Crystal, Space group, Functional, Remark, B/G ratio, P-wave velocity V_P [km/s], Sound velocity v_T (shear mode) [km/s], Mean sound velocity v_m [km/s], Characteristic Debye temperature Θ [K], Lower limit of lattice thermal conductivity [W m-1 K-1]
ZrTiCSb, #164, DFT-r2SCAN, "metallic, and in good metals electrons carry most of the heat", 2.82, 5.50, 2.70, 3.03, 355, 0.94